## Rb₂LiCdF₆ (space group Fm-3m), +1% biaxial strain in the (001) plane
PET-MAD-S 1.6 (machine-learned potential) results
elastic strain energy: 0.488 meV per atom
average in-plane normal stress (+ tensile, − compressive): 0.529 GPa

## AlOBr (space group Pmmn)
PBEsol+D3(BJ) results
B0: 63 GPa